crystal & case & method & result \\
\hline
TaF5 + PH3 → Ta(PH2)F4 + HF (gas-phase protonolysis) & - & ωB97X-D3(BJ) & distance between the Ta and F atoms of the reacting bond in the first reactant 1.85 Å; Mayer bond order (MBO) of the reactive Ta–F bond in the first reactant 1.07; Ta Hirshfeld charge (first reactant) 1.04 e; H–P interatomic distance for the bond undergoing reaction in the second reactant 1.42 Å; Mayer bond order of the reacting H-P bond in the second reactant 0.98 \\
the gas-phase protolysis Ta(NH2)2F3 + NH3 → Ta(NH2)3F2 + HF & - & ωB97X-D3(BJ) & distance between the Ta and F atoms of the reacting bond in the first reactant 1.89 Å; Mayer bond order (MBO) of the reactive Ta–F bond in the first reactant 1.00; Ta Hirshfeld charge (first reactant) 0.88 e; H–N interatomic distance for the bond undergoing reaction in the second reactant 1.01 Å; Mayer bond order of the reacting H-N bond in the second reactant 1.00 \\
transition state for the gas-phase protolysis reaction Ta(OH)2F3 + H2O → Ta(OH)3F2 + HF & on the singlet potential energy surface & ωB97X-D3(BJ) & distance between the Ta and F atoms of the bond being broken 2.50 Å; Ta-F Mayer bond order (breaking bond) 0.17; distance between the H and O atoms of the bond being broken 2.58 Å; H-O Mayer bond order (breaking bond) 0.00; forming Ta–O bond length 1.94 Å; Mayer bond order of the incipient Ta···O bond 1.12 \\
the product complex of the gas-phase ligand exchange TaHF4 + AlH3 → TaH2F3 + AlH2F & singlet & ωB97X-D3(BJ) & Ta-F bond length (bond that breaks during the reaction) 3.92 Å; Mayer bond order of the Ta–F bond broken in the reaction 0.00; Al-H bond length (bond that breaks during the reaction) 2.83 Å; Mayer bond order of the Al–H bond broken in the reaction 0.00; Ta–H distance (bond formed in the reaction) 1.75 Å; MBO of the Ta–H bond that forms in the reaction 0.98 \\